DFT results

r2SCAN+rVV10 predicts that the reaction Si-CH3 + HF → Si-F + CH4 of one molecule with one Si-CH3 bond in hydrogenated amorphous silicon carbon nitride (SiCN:H) with 39 at.% H (model composition Si36N22C28H54) (at one 1.85 Å bond picked for a low product, with the attacked Si bonded to 2 N and 2 C, and the leaving C to 3 H and 1 Si at angles of 108°, 110° and 114° to the bond, in the product) (remark: the glass is a bond-switching model) has a d(Si–F) between the attacked atom and the F from the molecule of 1.62 Å.

r2SCAN+rVV10 gives the reaction Si-CH3 + HF → Si-F + CH4 of one molecule with one Si-CH3 bond in organosilicate glass (SiCOH) with two methyl groups to three Si (modelled as Si27C18O45H54) (at one 1.83 Å bond picked as typical, with the attacked Si bonded to 3 O and 1 C, and the leaving C to 3 H and 1 Si at angles of 108°, 111° and 113° to the bond, in the product) (remark: the glass is a bond-switching model) a d(Si–F) between the attacked atom and the F from the molecule of 1.58 Å.